Relaxed structures from a DFT study of interstitial Cu at the Cd core of the 30° Shockley partial in CdTe (F-43m)

They can include metastable forms and reference structures, such as a clean host or a free molecule. Learned potentials proposed many of the starting structures, and made any amorphous part.

The defect in the dipole's cell (Cd288CuTe288, charge +1), relaxed in r2SCAN:
577
Lattice="24.8616 -22.7179 1.0841 23.4425 22.7179 -1.3517 0 0 18.5481" pbc="T T T"
Cd 33.178 11.879 -0.659
Cd 17.085 11.746 -0.555
Te 17.124 14.612 -0.555
Cd 30.52 8.074 -0.509
Te 22.476 10.843 -0.488
Te 30.519 10.891 -0.545
Cd 25.149 11.803 -0.485
Te 25.173 14.64 -0.461
Cd 19.818 15.545 -0.473
Cd 27.85 15.616 -0.502
Te 27.876 7.094 -0.45
Cd 22.481 7.999 -0.448
Te 19.883 18.399 -0.391
Te 27.897 18.446 -0.418
Cd 22.581 19.369 -0.371
Cd 27.939 4.272 -0.346
Te 30.817 -0.532 -0.141
Cd 17.445 0.373 -0.055
Cd 25.509 0.466 -0.14
Te 20.354 -4.253 0.127
Cd 31.087 -3.379 0.09
Cd 23.01 -3.314 0.059
Te 36.63 -4.192 0.188
Te 17.765 -8.037 0.344
Cd 36.6 -7.101 0.319
Cd 15.044 -3.245 0.345
Cd 12.418 -7.072 0.616
Cd 39.359 -3.435 0.601
Te 9.739 -8.031 0.736
Te 12.4 -4.279 0.691
Cd 7.136 -3.279 0.851
Te 39.702 -0.549 0.912
Te 47.592 -0.502 0.856
Cd 44.954 0.468 0.919
Te 7.233 -0.448 0.964
Cd 4.6 0.502 1.089
Cu 35.045 2.137 1.073
Te 4.87 3.335 1.327
Cd 7.594 4.254 1.337
Cd 40.046 4.392 1.274
Te 7.653 7.109 1.441
Te 39.906 7.172 1.407
Cd 37.375 0.675 1.541
Te 13.116 3.178 1.615
Cd 10.371 7.975 1.553
Cd 13.067 11.779 1.638
Te 37.223 3.486 1.695
Te 15.76 7.033 1.733
Cd 34.526 8.147 1.652
Te 34.532 10.947 1.652
Cd 15.774 4.164 1.782
Te 31.892 7.128 1.802
Cd 18.437 7.969 1.82
Te 18.443 10.828 1.771
Te 26.502 10.868 1.833
Cd 21.123 11.77 1.829
Cd 29.168 11.841 1.779
Te 21.157 14.619 1.846
Te 29.181 14.665 1.81
Te 21.262 3.298 1.934
Cd 31.884 4.325 1.937
Te 23.854 7.077 1.878
Cd 26.513 8.037 1.871
Cd 23.84 15.58 1.861
Te 23.897 18.421 1.943
Cd 26.584 19.402 1.908
Cd 13.59 0.306 1.983
Te 29.288 3.29 1.979
Cd 23.921 4.239 1.97
Te 34.866 -0.38 2.147
Te 26.866 -0.497 2.188
Cd 21.503 0.471 2.171
Cd 29.501 0.47 2.19
Te 18.87 -0.488 2.257
Cd 24.402 -18.443 2.442
Te 24.377 -4.261 2.382
Te 32.491 -4.239 2.44
Cd 27.041 -3.333 2.374
Te 21.708 -19.421 2.515
Te 24.471 -15.608 2.527
Cd 27.162 -14.656 2.5
Te 27.179 -11.812 2.523
Cd 29.867 -10.883 2.539
Te 21.779 -8.033 2.542
Te 29.857 -8.028 2.493
Cd 24.45 -7.096 2.484
Cd 32.543 -7.123 2.549
Cd 35.188 -3.436 2.473
Cd 19.005 -3.31 2.452
Cd 19.169 -14.62 2.622
Te 35.243 -11.868 2.62
Cd 21.82 -10.859 2.568
Te 16.369 -4.287 2.628
Te 19.14 -11.807 2.665
Te 37.945 -8.054 2.65
Cd 16.422 -7.093 2.671
Cd 13.774 -10.844 2.85
Te 13.754 -8.04 2.916
Cd 40.65 -7.183 2.85
Te 40.709 -4.309 2.927
Cd 43.426 -3.383 3.016
Cd 11.123 -3.276 3.036
Cd 8.411 -7.071 3.062
Te 8.44 -4.256 3.15
Te 43.624 -0.53 3.236
Te 11.187 -0.474 3.329
Cd 8.578 0.535 3.264
Cd 41.034 0.514 3.267
Te 3.268 -0.475 3.4
Cd 0.624 0.48 3.452
Te 41.158 3.323 3.616
Te 8.947 3.345 3.662
Cd 38.592 8.126 3.757
Cd 11.717 4.174 3.863
Te 11.699 7.044 3.894
Te 35.9 7.224 3.953
Cd 14.396 7.947 4.047
Te 14.406 10.826 3.97
Cd 33.177 11.884 3.981
Te 17.21 3.278 4.144
Cd 35.826 4.447 4.064
Cd 30.526 8.078 4.128
Te 30.518 10.895 4.092
Cd 17.091 11.75 4.088
Te 17.128 14.614 4.088
Cd 27.852 15.617 4.136
Te 33.266 3.33 4.228
Cd 19.875 4.219 4.243
Te 19.814 7.066 4.152
Te 27.88 7.09 4.188
Cd 22.486 8.004 4.194
Te 22.479 10.847 4.151
Cd 25.152 11.805 4.155
Te 25.175 14.642 4.177
Cd 19.822 15.546 4.168
Te 27.898 18.447 4.216
Te 25.293 3.294 4.301
Cd 27.933 4.264 4.296
Te 19.885 18.399 4.25
Cd 22.583 19.368 4.27
Te 14.902 -0.505 4.494
Te 22.867 -0.485 4.499
Te 30.872 -0.509 4.506
Cd 25.509 0.466 4.497
Cd 33.467 0.526 4.544
Cd 17.521 0.468 4.579
Cd 28.41 -18.442 4.733
Te 28.419 -4.266 4.701
Cd 23.018 -3.315 4.697
Te 25.708 -19.404 4.754
Cd 20.422 -18.432 4.839
Te 28.489 -15.598 4.816
Cd 31.191 -14.674 4.847
Cd 23.153 -14.648 4.849
Cd 25.833 -10.875 4.84
Te 25.806 -8.035 4.805
Cd 28.483 -7.114 4.806
Te 20.366 -4.263 4.769
Te 36.624 -4.196 4.833
Cd 31.089 -3.352 4.76
Te 20.465 -15.608 4.931
Te 23.151 -11.816 4.882
Te 31.213 -11.817 4.86
Cd 33.913 -10.923 4.938
Te 33.916 -8.043 4.873
Cd 20.433 -7.085 4.865
Cd 15.026 -3.28 4.946
Cd 17.807 -10.855 4.995
Te 17.77 -8.043 4.984
Cd 36.598 -7.101 4.951
Te 15.124 -11.788 5.155
Cd 39.346 -3.391 5.238
Cd 12.42 -7.081 5.252
Te 12.395 -4.279 5.349
Te 9.738 -8.025 5.374
Cd 7.14 -3.284 5.479
Te 39.598 -0.508 5.541
Te 47.596 -0.505 5.499
Te 7.248 -0.451 5.588
Cd 44.96 0.465 5.571
Cd 4.613 0.503 5.724
Cd 12.495 0.301 5.828
Te 4.88 3.335 5.962
Cd 7.61 4.248 5.994
Cd 39.957 4.394 5.97
Te 7.658 7.103 6.085
Te 39.935 7.187 6.053
Cd 37.243 0.755 6.2
Te 13.032 3.168 6.182
Cd 10.38 7.955 6.234
Te 37.262 3.509 6.31
Cd 34.531 8.148 6.286
Te 34.534 10.95 6.288
Cd 13.062 11.784 6.274
Cd 15.742 4.07 6.44
Te 15.737 6.968 6.373
Te 31.895 7.131 6.437
Te 18.435 10.807 6.41
Cd 29.168 11.838 6.418
Te 29.179 14.663 6.447
Cd 31.904 4.32 6.544
Te 23.86 7.077 6.516
Cd 18.405 7.942 6.461
Cd 26.521 8.034 6.508
Te 26.503 10.865 6.471
Cd 21.114 11.758 6.468
Te 21.155 14.61 6.485
Cd 23.838 15.574 6.5
Cd 26.587 19.399 6.546
Te 21.269 3.297 6.578
Te 29.296 3.293 6.615
Cd 23.926 4.241 6.612
Te 23.9 18.417 6.581
Te 26.867 -0.494 6.824
Te 34.878 -0.509 6.825
Cd 21.513 0.468 6.805
Cd 29.507 0.468 6.813
Te 18.88 -0.481 6.889
Te 24.38 -4.258 7.022
Cd 27.045 -3.329 7.012
Te 21.706 -19.422 7.145
Cd 24.398 -18.444 7.075
Cd 27.157 -14.658 7.135
Te 29.848 -8.038 7.129
Cd 24.454 -7.092 7.122
Te 32.493 -4.271 7.077
Cd 35.179 -3.389 7.123
Cd 18.99 -3.307 7.072
Te 24.467 -15.608 7.162
Te 27.173 -11.815 7.158
Cd 21.827 -10.852 7.207
Cd 29.861 -10.891 7.174
Te 21.783 -8.027 7.184
Cd 32.535 -7.14 7.182
Cd 19.188 -14.609 7.263
Te 35.245 -11.882 7.267
Te 19.149 -11.797 7.306
Te 37.943 -8.053 7.283
Cd 16.422 -7.077 7.301
Te 16.357 -4.275 7.259
Cd 13.775 -10.84 7.486
Cd 40.644 -7.168 7.483
Te 13.758 -8.036 7.554
Te 40.7 -4.296 7.556
Cd 8.407 -7.072 7.703
Cd 43.418 -3.377 7.651
Cd 11.084 -3.217 7.666
Te 8.425 -4.26 7.789
Te 43.595 -0.526 7.867
Cd 8.645 0.428 7.902
Cd 40.993 0.511 7.871
Te 3.274 -0.477 8.032
Cd 0.631 0.48 8.091
Te 11.234 -0.486 8.157
Te 8.929 3.282 8.31
Te 41.192 3.314 8.256
Cd 38.592 8.133 8.384
Cd 11.701 4.03 8.522
Te 11.707 6.949 8.546
Cd 35.852 4.431 8.633
Te 35.905 7.22 8.585
Te 14.399 10.814 8.6
Cd 33.178 11.882 8.617
Cd 14.376 7.935 8.669
Te 30.519 10.893 8.731
Cd 17.084 11.748 8.718
Te 17.123 14.614 8.718
Te 17.198 3.228 8.79
Te 33.288 3.32 8.836
Te 19.811 7.054 8.784
Te 27.885 7.089 8.827
Cd 22.483 7.997 8.829
Cd 30.533 8.074 8.761
Te 22.478 10.842 8.788
Cd 25.152 11.8 8.792
Te 25.175 14.638 8.814
Cd 19.816 15.547 8.8
Cd 27.851 15.614 8.774
Te 25.3 3.295 8.941
Cd 19.848 4.203 8.874
Cd 27.943 4.261 8.929
Te 19.882 18.4 8.882
Te 27.898 18.445 8.856
Cd 22.58 19.369 8.903
Te 14.862 -0.556 8.96
Te 22.864 -0.483 9.14
Te 30.873 -0.514 9.135
Cd 25.508 0.467 9.13
Cd 33.476 0.513 9.124
Cd 17.445 0.373 9.218
Te 28.42 -4.268 9.338
Cd 23.011 -3.313 9.332
Te 25.707 -19.404 9.387
Cd 28.409 -18.445 9.364
Te 25.807 -8.036 9.442
Cd 28.484 -7.115 9.443
Te 20.355 -4.251 9.4
Cd 31.093 -3.356 9.382
Cd 20.44 -18.432 9.478
Te 28.483 -15.6 9.451
Cd 31.182 -14.672 9.48
Cd 23.16 -14.647 9.489
Te 23.155 -11.816 9.52
Te 31.209 -11.817 9.495
Cd 25.836 -10.875 9.479
Te 33.912 -8.044 9.509
Cd 20.429 -7.074 9.502
Te 36.624 -4.219 9.466
Te 20.476 -15.607 9.571
Cd 33.907 -10.914 9.569
Cd 17.806 -10.846 9.631
Te 17.766 -8.034 9.618
Cd 36.598 -7.111 9.59
Cd 15.044 -3.244 9.618
Te 15.125 -11.781 9.792
Cd 12.419 -7.071 9.889
Cd 39.334 -3.394 9.874
Te 9.739 -8.028 10.01
Te 12.4 -4.279 9.964
Cd 7.138 -3.279 10.125
Te 47.589 -0.503 10.132
Te 39.592 -0.511 10.174
Te 7.235 -0.448 10.238
Cd 44.948 0.464 10.195
Cd 4.602 0.501 10.363
Te 4.869 3.334 10.599
Cd 7.594 4.252 10.61
Cd 39.965 4.383 10.588
Te 7.652 7.106 10.714
Te 39.935 7.18 10.681
Cd 37.238 0.757 10.831
Cd 10.37 7.971 10.826
Te 13.116 3.178 10.889
Te 37.264 3.51 10.921
Cd 34.534 8.145 10.908
Te 34.534 10.947 10.924
Cd 13.068 11.772 10.911
Te 15.758 7.034 11.007
Te 18.441 10.828 11.044
Cd 15.773 4.165 11.057
Cd 31.925 4.305 11.133
Te 31.902 7.121 11.072
Cd 18.436 7.969 11.093
Cd 26.523 8.032 11.144
Te 26.505 10.864 11.109
Cd 21.122 11.77 11.102
Cd 29.17 11.84 11.054
Te 21.156 14.619 11.119
Te 29.182 14.665 11.086
Cd 23.839 15.579 11.134
Te 21.265 3.3 11.211
Cd 23.925 4.24 11.248
Te 23.859 7.078 11.154
Te 23.898 18.42 11.215
Cd 26.585 19.401 11.182
Cd 13.591 0.306 11.258
Te 29.31 3.294 11.251
Te 34.874 -0.518 11.437
Cd 21.502 0.472 11.443
Cd 29.505 0.468 11.429
Te 18.87 -0.487 11.531
Te 26.867 -0.495 11.457
Cd 27.042 -3.33 11.643
Cd 24.406 -18.444 11.715
Te 24.378 -4.259 11.655
Te 32.494 -4.275 11.709
Cd 35.182 -3.393 11.746
Cd 19.006 -3.308 11.726
Te 21.717 -19.425 11.786
Te 24.472 -15.609 11.802
Cd 27.162 -14.66 11.774
Te 27.175 -11.816 11.797
Cd 21.826 -10.853 11.841
Cd 29.863 -10.893 11.813
Te 21.782 -8.028 11.816
Te 29.849 -8.04 11.767
Cd 24.453 -7.092 11.757
Cd 32.535 -7.143 11.82
Cd 19.184 -14.61 11.895
Te 35.243 -11.874 11.893
Te 19.148 -11.797 11.94
Te 37.947 -8.065 11.921
Cd 16.423 -7.091 11.945
Te 16.37 -4.284 11.902
Cd 13.774 -10.84 12.123
Cd 40.644 -7.171 12.118
Te 13.755 -8.036 12.19
Te 40.701 -4.299 12.188
Cd 8.412 -7.071 12.337
Cd 43.419 -3.378 12.285
Cd 11.124 -3.276 12.31
Te 8.441 -4.256 12.425
Te 43.594 -0.526 12.501
Cd 8.579 0.535 12.539
Cd 40.99 0.509 12.492
Te 11.188 -0.474 12.604
Te 3.269 -0.476 12.674
Cd 0.625 0.479 12.724
Te 8.946 3.345 12.937
Te 41.189 3.312 12.889
Cd 38.599 8.133 13.006
Cd 11.716 4.174 13.138
Cd 35.876 4.436 13.241
Te 11.698 7.044 13.17
Te 35.91 7.222 13.215
Te 14.404 10.826 13.247
Cd 14.395 7.947 13.322
Cd 33.181 11.882 13.251
Te 17.209 3.279 13.419
Te 33.314 3.303 13.442
Te 19.813 7.067 13.426
Cd 30.539 8.075 13.389
Te 22.478 10.849 13.425
Te 30.522 10.893 13.368
Cd 17.089 11.752 13.359
Cd 25.151 11.806 13.426
Te 17.126 14.616 13.354
Cd 19.82 15.547 13.438
Cd 27.851 15.617 13.41
Cd 19.874 4.22 13.517
Te 27.892 7.087 13.465
Cd 22.486 8.006 13.466
Te 25.174 14.643 13.45
Te 19.885 18.4 13.516
Te 27.898 18.447 13.491
Cd 22.583 19.368 13.54
Te 25.307 3.297 13.578
Cd 27.952 4.258 13.563
Cd 33.468 0.489 13.719
Te 14.902 -0.504 13.769
Te 22.865 -0.483 13.771
Te 30.862 -0.518 13.762
Cd 25.507 0.468 13.76
Cd 17.522 0.469 13.854
Te 25.712 -19.405 14.028
Cd 28.412 -18.444 14.008
Te 20.367 -4.261 14.043
Te 28.415 -4.269 13.973
Cd 31.088 -3.362 14.004
Cd 23.019 -3.313 13.969
Cd 20.438 -18.432 14.11
Te 28.488 -15.6 14.091
Cd 31.19 -14.679 14.122
Cd 23.158 -14.647 14.125
Te 31.211 -11.823 14.134
Cd 25.833 -10.876 14.115
Te 33.914 -8.057 14.146
Te 25.804 -8.036 14.079
Cd 20.434 -7.083 14.138
Cd 28.481 -7.116 14.077
Te 36.626 -4.228 14.096
Te 20.473 -15.607 14.205
Te 23.152 -11.815 14.157
Cd 33.912 -10.932 14.212
Cd 36.598 -7.121 14.222
Cd 15.027 -3.279 14.221
Cd 17.808 -10.852 14.266
Te 17.771 -8.04 14.258
Te 15.125 -11.782 14.428
Cd 12.421 -7.08 14.526
Cd 39.335 -3.406 14.505
Te 9.739 -8.026 14.649
Te 12.395 -4.278 14.624
Cd 7.14 -3.284 14.754
Te 39.588 -0.518 14.803
Te 47.592 -0.505 14.768
Cd 44.953 0.463 14.823
Te 7.249 -0.451 14.863
Cd 4.614 0.503 14.998
Cd 12.495 0.301 15.103
Te 4.88 3.335 15.238
Cd 39.965 4.392 15.208
Cd 7.61 4.248 15.269
Te 39.931 7.184 15.314
Te 7.658 7.104 15.361
Cd 37.237 0.748 15.463
Te 13.032 3.168 15.457
Cd 10.38 7.956 15.51
Cd 34.556 8.147 15.54
Te 37.261 3.502 15.551
Cd 31.886 4.347 15.631
Te 15.736 6.969 15.648
Te 34.536 10.948 15.562
Cd 13.062 11.784 15.553
Cd 15.741 4.07 15.714
Te 31.911 7.14 15.718
Cd 18.404 7.944 15.734
Te 18.433 10.809 15.682
Te 26.503 10.867 15.744
Cd 21.112 11.76 15.741
Cd 29.168 11.838 15.689
Te 29.179 14.662 15.721
Te 23.859 7.078 15.788
Cd 26.519 8.037 15.772
Te 21.153 14.612 15.757
Cd 23.836 15.576 15.773
Cd 26.586 19.4 15.819
Te 21.271 3.298 15.851
Te 29.319 3.288 15.9
Cd 23.927 4.242 15.882
Te 23.898 18.418 15.854
Te 34.87 -0.541 16.034
Te 26.856 -0.495 16.094
Cd 21.514 0.469 16.079
Cd 29.494 0.455 16.051
Te 18.881 -0.481 16.164
Te 24.378 -4.259 16.296
Te 32.487 -4.278 16.339
Cd 18.991 -3.307 16.346
Cd 27.042 -3.331 16.281
Te 21.717 -19.426 16.418
Cd 24.406 -18.444 16.351
Te 24.468 -15.609 16.439
Cd 27.158 -14.659 16.41
Te 27.173 -11.816 16.433
Cd 29.86 -10.894 16.447
Te 29.846 -8.041 16.402
Cd 24.452 -7.093 16.395
Cd 32.533 -7.148 16.45
Cd 35.178 -3.421 16.37
Cd 19.186 -14.612 16.531
Te 35.244 -11.881 16.545
Cd 21.826 -10.854 16.48
Te 21.782 -8.028 16.458
Te 16.357 -4.274 16.533
Te 19.147 -11.799 16.579
Te 37.943 -8.052 16.564
Cd 16.423 -7.076 16.574
Cd 13.777 -10.837 16.757
Te 13.758 -8.034 16.829
Cd 40.648 -7.177 16.754
Te 40.708 -4.303 16.819
Cd 43.427 -3.382 16.921
Cd 11.084 -3.217 16.941
Cd 8.407 -7.073 16.977
Te 8.425 -4.26 17.064
Te 43.612 -0.53 17.135
Cd 41.01 0.494 17.099
Cd 8.645 0.428 17.177
Te 3.272 -0.476 17.305
Te 11.233 -0.486 17.432
Cd 0.628 0.48 17.359
Te 41.194 3.298 17.497
Te 8.929 3.282 17.585
Cd 38.595 8.131 17.638
Cd 11.701 4.031 17.797
Cd 35.875 4.454 17.838
Te 11.707 6.95 17.822
Te 35.9 7.225 17.87
Cd 14.377 7.936 17.945
Te 14.4 10.815 17.878
Te 17.197 3.227 18.063
Te 33.264 3.327 18.143
Cd 19.846 4.203 18.145
Te 19.81 7.054 18.057
Te 14.863 -0.557 18.234
Cd 33.394 0.431 18.247
Te 25.302 3.295 18.211
Te 22.865 -0.483 18.416
Cd 28.41 -18.444 18.64
Te 28.412 -4.274 18.612
Te 25.709 -19.404 18.666
Cd 20.45 -18.432 18.745
Te 28.485 -15.598 18.726
Te 25.804 -8.039 18.717
Cd 28.481 -7.121 18.716
Te 20.467 -15.609 18.845
Cd 31.183 -14.668 18.755
Cd 23.155 -14.65 18.764
Te 23.152 -11.818 18.795
Te 31.211 -11.812 18.771
Cd 25.834 -10.878 18.754
Cd 33.908 -10.906 18.845
Te 33.914 -8.031 18.785
Cd 20.428 -7.076 18.776
Cd 17.805 -10.849 18.902
Te 15.122 -11.785 19.066
